Calculated properties

- Al7 N8 Sc1 [Cm], Mo interstitial, alloy with an ordered atomic arrangement: r2SCAN with HSE06 band edges (remark: a lower state may be missing; a charge may not be stable) lowest value of q among the stable charge states -3 e
- Si2CN4 [Aea2], Mo on Si's site: DD-RSH-CAM (remark: the carriers may be the host's own; a charge may not be stable) lowest value of q among the stable charge states -4 e